DFT results

crystal  symmetry  system  theory  result
cesium indium chloride CsInCl3  Pm-3m  -  MACE-MPA-0 (machine-learned potential)  volume per atom 33.0 Å³/atom
ordered Mg0.5Zn0.5Ge0.5Si0.5As2  I-4  uniaxially strained by -1.2% along [110]  r²SCAN  computed smallest direct gap 1.395 eV
CuAu-I ordered InGaAs2  P-4m2  -  WC  reflectance (589 nm) 40.91 %; refractive index at 589 nm 3.833; extinction coefficient at 589 nm 1.610; refractive index at 193 nm 0.968; extinction coefficient at 193 nm 2.400
cesium gold sulfide CsAuS  Cmcm  -  GGA-PBEsol  computed band gap 1.69 eV
TiSe2  P63/mmc  -  PBEsol+DMFT  max. long-lived d moment (PM state) 0.037 Bohr magnetons; largest equal-time local magnetic moment of any d shell 1.468 Bohr magnetons; QP mass enhancement 1.086
MgBeCd2Te4  P3m1  -  PET-MAD-S 1.6 (machine-learned potential)  ΔE_f -0.62 eV/atom
Sr2Ca2Sn3GeN4  Pm  -  HISS  density of states N(E) averaged over approximately E_F ± 0.4 eV 0.137 states/eV per atom
lithium tantalum telluride LiTaTe2  P63/mmc  -  GGA-PBEsol  volume per atom 22.0 Å³/atom